Simulation summary

compound	system	method	remark	smallest Re-Mo spacing around the Re solute [Å]	smallest Re-Al spacing around the Re solute [Å]	Bader charge on the Re solute atom [e]	Voronoi volume of the Re solute [Å^3]
Re at the coincidence interface of Mo(110) with Al-terminated α-Al2O3(0001)	most stable site, one solute atom per 0.77 nm², matched at 11:4 surface cells, rotated by 7.1°, Al2O3 strained by 2.4% and -3.9%	r²SCAN	an idealized interface, with no sites tried inside the Al2O3	2.67	2.86	-1.15	16.9